- C₆H₈I₄N₄Pb in C2/c: r2SCAN+rVV10 first-neighbor distance r(N–H) 1.03 Å, first-neighbor distance r(C–H) 1.08 Å, first-neighbor distance r(C–N) 1.34 Å, first-neighbor distance r(H–I) 2.53 Å, first-neighbor distance r(Pb–I) 3.17 Å
- RbCuHfSe₃ in P2₁/m: r2SCAN+rVV10 first-neighbor distance r(Cu–Se) 2.43 Å, first-neighbor distance r(Hf–Se) 2.59 Å, first-neighbor distance r(Rb–Se) 3.38 Å
- NiRuAs₆ in C2/m: r2SCAN first-neighbor distance r(Ni–As) 2.38 Å, first-neighbor distance r(Ru–As) 2.42 Å
- SrFeGe₂ in P2₁/m: r2SCAN first-neighbor distance r(Fe–Ge) 2.44 Å, first-neighbor distance r(Sr–Ge) 3.26 Å
- EuPdGa₃ in Cmcm: r2SCAN first-neighbor distance r(Pd–Ga) 2.48 Å, first-neighbor distance r(Eu–Ga) 3.13 Å
- Pd₃PtSi₂ in Pmc2₁: r2SCAN first-neighbor distance r(Pd–Si) 2.33 Å, first-neighbor distance r(Pt–Si) 2.45 Å
- FeC₆O₃SCl₂ in P1̄: r2SCAN+rVV10 first-neighbor distance r(C–O) 1.14 Å, closest C–C contact distance 1.38 Å, first-neighbor distance r(C–Cl) 1.71 Å, first-neighbor distance r(Fe–C) 1.76 Å, first-neighbor distance r(C–S) 1.77 Å
- HfNiPtIn in F4̄3m: r2SCAN first-neighbor distance r(Hf–Ni) 2.78 Å, first-neighbor distance r(Hf–Pt) 2.78 Å, first-neighbor distance r(Ni–In) 2.78 Å
- GdAu in Cmcm: r2SCAN first-neighbor distance r(Gd–Au) 3.03 Å
- Sr₂CoPdO₆ in P1̄: r2SCAN+U first-neighbor distance r(Co–O) 1.87 Å, first-neighbor distance r(Pd–O) 1.98 Å, first-neighbor distance r(Sr–O) 2.49 Å
- Ca2NiTaO6 in P21/m: r2SCAN+U first-neighbor distance r(Ta–O) 1.96 Å, first-neighbor distance r(Ni–O) 1.98 Å, first-neighbor distance r(Ca–O) 2.32 Å
- Au₄Ga₃Sn in Pmm2: r2SCAN first-neighbor distance r(Au–Ga) 2.60 Å, first-neighbor distance r(Au–Sn) 2.73 Å